First-principles data

hexagonal GaP by EV93 => conduction-band effective mass 0.21 m_0; vs observed: GaP (zincblende, F-43m): electron mass = 0.35 m_e
lead manganese fluoride (PbMn2F6) (space group P-31m) by LMBJ => conduction-band effective mass 0.84 m_0
GaBN2 (space group P3m1), +2% equibiaxial strain in (0001) by SCAN => conduction-band effective mass 0.32 m_0
C10H2Cl2O2S2 (space group C2/c) by HSE06+D3 => conduction-band effective mass 3.87 m_0